| Crystal | Space group | System | Theory | Remark | Result |
|---|---|---|---|---|---|
| Lu$_{2}$Ni$_{3}$Si$_{5}$ | Ibam | r2SCAN structure, axes c < a < b | r2SCAN | - | average Fermi velocity 5.49 ×10⁵ m/s |
| In$_{2}$O$_{3}$ in the amorphous phase | - | H atom (of a hydroxyl; nearest O at 0.978 and 2.04 Å; its O has In at 2.16 Å (which has 5 O), In at 2.43 Å (6 O), In at 2.44 Å (6 O)) at interstitial H (charge -1; as a hydroxyl; nearest metals In at 2.7 Å, In at 2.7 Å, In at 2.8 Å, In at 3.0 Å and In at 3.1 Å) | HSE06 on r2SCAN geometries | such values missed their lab check, which had only other elements; a learned potential made the glass; it may ionize in a larger cell; metals trap two of the electrons, and in HSE06 such forms are almost never as stable as charge +1 | ²H quadrupolar coupling constant (C_Q) 0.258 MHz; EFG asymmetry parameter η 0.05 |